Cl5 Fr2 O1 W1 (1 0 0) (#107), d_slab = 7.1 Å; HSE06 (remark: doubtful: it includes the strain energy of another functional's geometry); surface energy: 0.08 J m-2
AuSn4Sb (C2/c), (001) surface, 8.8 Å film; HSE06 (remark: doubtful: it includes the strain energy of another functional's geometry); surface energy: 0.35 J m-2
Mo1 N3 Ta2 (10-11) (#189), d_slab = 9.7 Å; r2SCAN; surface energy: 2.07 J m-2
Pt7 Sn3 (1 0 0) (#12), d_slab = 7.6 Å; r2SCAN; surface energy: 0.99 J m-2
ZrAsS (Immm), (100) surface, 3.6 Å film; r²SCAN+SOC (remark: doubtful: it includes the strain energy of another functional's geometry); surface energy: 0.95 J m-2
BaCa2Zn2Ga2 (R-3m), (11-20) surface, 9.1 Å film; r2SCAN; surface energy: 0.82 J m-2
F1 Mn1 O3 Sr2 (1 0 0) (#129), d_slab = 3.8 Å; optB88-vdW (remark: not the ground state; doubtful: it includes the strain energy of another functional's geometry); surface energy: 0.98 J m-2
Ag4 Zn5 (1 0 0) (#139), d_slab = 12.4 Å; LDA (remark: doubtful: it includes the strain energy of another functional's geometry); surface energy: 1.68 J m-2
Co2 Ga2 Y1 (1 0 0) (#139), d_slab = 8.0 Å; HSEsol (remark: doubtful: it includes the strain energy of another functional's geometry); surface energy: 2.18 J m-2
In1 Rh1 Sr1 Zn1 (11-20) (#160), d_slab = 8.8 Å; PBEsol; surface energy: 0.93 J m-2
N4 V1 W3 (1 0 0) (#44), d_slab = 5.7 Å; PBEsol; surface energy: 2.46 J m-2
Co3 Fe4 (1 0 0) (#139), d_slab = 7.0 Å; PBEsol; surface energy: 2.99 J m-2
F6 Hg1 Li1 Rb1 (11-20) (#149), d_slab = 10.8 Å; HSE06 (remark: doubtful: it includes the strain energy of another functional's geometry); surface energy: -0.22 J m-2
Ge2 La1 Ni1 Ru1 (1 0 0) (#119), d_slab = 10.2 Å; LDA (remark: doubtful: it includes the strain energy of another functional's geometry); surface energy: 1.61 J m-2
Rb2VSe5 (C2), (001) surface, 4.9 Å film; PBEsol (remark: not the ground state); surface energy: 0.24 J m-2
Sr2ZrO4 (Pbam), (010) surface, 5.1 Å film; HSE06; surface energy: 1.21 J m-2
Al4 Hf1 Ti2 (1 0 1) (#139), d_slab = 4.1 Å; HISS (remark: doubtful: it includes the strain energy of another functional's geometry); surface energy: 1.98 J m-2
MgPbS2 (C2/m), (100) surface, 14.0 Å film; r2SCAN; surface energy: 0.21 J m-2
Bi1 Sb3 Te6 (1 0 0) (#44), d_slab = 6.5 Å; SevenNet-l3i5 (machine-learned potential); surface energy: 0.17 J m-2
MgZn4O5 (Immm), (010) surface, 8.5 Å film; LDA; surface energy: 0.98 J m-2
SrPtCuAl5 (Imm2), (010) surface, 10.9 Å film; r2SCAN; surface energy: 1.32 J m-2
CoCu2Al (R3m), (11-20) surface, 7.8 Å film; PET-OMat-S (machine-learned potential); surface energy: 1.54 J m-2
Ni2Cu2Al3 (R3m), (11-20) surface, 5.4 Å film; AM05 (remark: doubtful: it includes the strain energy of another functional's geometry); surface energy: 1.78 J m-2
Sb5 Sc1 Y4 (1 0 0) (#87), d_slab = 4.8 Å; PBEsol; surface energy: 0.92 J m-2
Ga1 Pd1 (0 0 1) (#198), d_slab = 12.2 Å; HSE06 (remark: doubtful: it includes the strain energy of another functional's geometry); surface energy: 1.16 J m-2
Sb1 Sc2 Te1 (1 1 0) (#123), d_slab = 5.8 Å; r²SCAN+SOC (remark: doubtful: it includes the strain energy of another functional's geometry); surface energy: 0.43 J m-2
As2 Au1 Ba2 Cu1 (11-20) (#187), d_slab = 11.0 Å; PBEsol; surface energy: 0.74 J m-2
PdAuNiSn2 (P3m1), (11-20) surface, 4.4 Å film; MACE-MPA-0 (machine-learned potential); surface energy: 0.70 J m-2
Cu1 S2 Y1 (0 0 1) (#19), d_slab = 18.5 Å; r²SCAN+D3(BJ)-ATM; surface energy: 0.77 J m-2
Al2 Ir1 La1 (0 0 1) (#63), d_slab = 7.3 Å; SevenNet-0 (machine-learned potential); surface energy: 0.97 J m-2
PtNi4Cu4 (I4/mmm), (110) surface, 10.7 Å film; rVV10 (remark: doubtful: it includes the strain energy of another functional's geometry); surface energy: 2.08 J m-2
Mg1 O2 (1 1 0) (#205), d_slab = 6.8 Å; mBEEF (remark: doubtful: it includes the strain energy of another functional's geometry); surface energy: 1.84 J m-2